First-principles data

compound & space group & functional & result \\
\hline
MgSn2O5 & No. 63 & DFT-r2SCAN & mass density 5.46 g/cc; formation energy ΔEcp relative to the most competing phases 57 meV/atom; atomisation energy per atom 4.90 eV atom⁻¹ \\
ZrTe4 & No. 124 & r2SCAN+rVV10 & mass density 6.34 g/cc; formation energy ΔEcp relative to the most competing phases 19 meV/atom; atomisation energy per atom 3.86 eV atom⁻¹; Fermi-level density of states 0.24 per eV per atom \\
SrSb3 & No. 12 & DFT-r2SCAN & mass density 5.70 g/cc; formation energy ΔEcp relative to the most competing phases 0 meV/atom; Fermi-level density of states 0.14 per eV per atom \\
Ba6In2O & No. 148 & DFT-r2SCAN & mass density 4.93 g/cc; formation energy ΔEcp relative to the most competing phases 26 meV/atom; atomisation energy per atom 3.11 eV atom⁻¹; Fermi-level density of states 0.78 per eV per atom \\
Pd4BiAs3 & No. 44 & r2SCAN+rVV10 & mass density 9.79 g/cc; formation energy ΔEcp relative to the most competing phases 38 meV/atom; atomisation energy per atom 4.01 eV atom⁻¹; Fermi-level density of states 0.41 per eV per atom \\
Ca3Ni4Si4 & Immm & DFT-r2SCAN & mass density 4.13 g/cc; formation energy ΔEcp relative to the most competing phases 39 meV/atom; atomisation energy per atom 4.54 eV atom⁻¹; Fermi-level density of states 0.46 per eV per atom \\
Nb8Re & No. 139 & DFT-r2SCAN & mass density 9.76 g/cc; formation energy ΔEcp relative to the most competing phases 11 meV/atom; atomisation energy per atom 6.61 eV atom⁻¹; Fermi-level density of states 1.14 per eV per atom \\
Bi3ScS6 & No. 11 & DFT-r2SCAN & mass density 6.05 g/cc; formation energy ΔEcp relative to the most competing phases 49 meV/atom; atomisation energy per atom 3.68 eV atom⁻¹ \\
K2SnSb & No. 57 & DFT-r2SCAN & mass density 3.68 g/cc; formation energy ΔEcp relative to the most competing phases -13 meV/atom; atomisation energy per atom 2.38 eV atom⁻¹; Fermi-level density of states 0.16 per eV per atom \\
Er3CSe2 & P-3m1 & DFT-r2SCAN & mass density 9.08 g/cc; formation energy ΔEcp relative to the most competing phases 22 meV/atom; Fermi-level density of states 0.26 per eV per atom \\
ZrNbC2 & No. 166 & DFT-PBEsol & mass density 7.33 g/cc; formation energy ΔEcp relative to the most competing phases -3 meV/atom; Fermi-level density of states 0.31 per eV per atom \\
TiW2Si6 & No. 139 & DFT-r2SCAN & mass density 7.94 g/cc; formation energy ΔEcp relative to the most competing phases 53 meV/atom; atomisation energy per atom 5.74 eV atom⁻¹; Fermi-level density of states 0.22 per eV per atom \\